Compound	Space group	Case	Method	Remark	Result	expt.
Li2CuSnBS5	C222_1	(401) face	r²SCAN	may be polar	surface energy per unit area 0.42 J/m^2	-
Sb6As8Te21	P31c	-	HSE06	-	theoretical electronic band gap 0.77 eV	-
MgF2	P2/m	-	r2SCAN+rVV10	-	D_calc 3.09 g/cm^3; formation energy with respect to competing phases 106 meV/atom; atomisation energy per atom 4.96 eV per atom	MgF2 (P42/mnm): density 3.148 g/cm³ (theoretical density), cohesive energy 4.91 eV per atom (heats of formation)
RbLiMg2I6	P-31m	-	r2SCAN+rVV10	-	magnetic moment per atom 0.00 μB/atom	-
Fe9Ga	P4/m	(111) face	r²SCAN	-	surface energy per unit area 2.40 J/m^2	-
CrSCl	Pmmn	-	r2SCAN+rVV10	-	D_calc 3.32 g/cm^3; formation energy with respect to competing phases 0 meV/atom; atomisation energy per atom 4.01 eV per atom	-
BaHgS2	I4/mcm	-	r²SCAN	-	high-frequency dielectric constant ε∞ (r2SCAN) 5.76	-
CsAg2I3	P2_1	-	r2SCAN+rVV10	-	D_calc 5.54 g/cm^3; formation energy with respect to competing phases 23 meV/atom; atomisation energy per atom 2.68 eV per atom	-
W4Mo4Re3Si22	C2/m	compare: mixture	PBEsol against the same mixture relaxed again	-	E(compound) − E(competing-phase mixture) in PBEsol 22 meV/atom	-
Hf2InN	P63/mmc	-	r²SCAN	-	magnetic moment per atom 0.00 μB/atom	-
Sc3HfC2	P3m1	-	r²SCAN	-	ΔEf -0.66 eV per atom	-
RbIr4GaAl2Ge	I4mm	-	r2SCAN+rVV10	-	D_calc 11.13 g/cm^3; formation energy with respect to competing phases 153 meV/atom; atomisation energy per atom 5.59 eV per atom; total DOS at the Fermi energy 0.37 per eV per atom	-
Ta2W2O11	R-3m	-	r2SCAN+rVV10	-	cell volume per atom 15.3 Å³ per atom	-
MgInSbTe	I2_12_12_1	V(Te)^{0}	r2SCAN+rVV10	-	net magnetic moment of the vacancy supercell relative to the pristine supercell 0.00 μB	-
RbHf6N8	P2/m	-	r²SCAN	-	cell volume per atom 14.8 Å³ per atom	-
Sc2Zr3C2O4	P-3m1	(0001) face	r²SCAN	-	surface energy per unit area 0.54 J/m^2	-